Computed values

Formula  Symmetry  Method  Mean interband ε2 from 800 to 2500 nm
hexagonal Ag2CaGa3  P6/mmm  r2SCAN  35
tetragonal Al5MgRh  P4/mmm  r2SCAN  44
SrLaAg2Ge2  P-3m1  r2SCAN  22
HfZr3C2Te2  P3m1  r2SCAN  30
monoclinic Ba2In2MgSb4  C2/m  r2SCAN+rVV10  7.4
hexagonal Al3AuGe2Mg3  P-62m  r2SCAN  15
Ba2Ca3Al5Sn  P-6m2  r2SCAN  32
orthorhombic MgNiSn2  Cmmm  r2SCAN  25
Nb6NiRu5  C2/m  r2SCAN  53
Ti3Ru4Al  R-3m  r2SCAN  13
monoclinic CuRh2Y2  C2/c  r2SCAN  33
Ba2SrCaPt  P4/mmm  r2SCAN  25
tetragonal CrNb2W  P4/mmm  r2SCAN  39
LiThPdGe2  I-4m2  r2SCAN  23
hexagonal As2Hf6Zn  P-62m  r2SCAN  26
tetragonal CuHf4In  P4/mmm  r2SCAN  30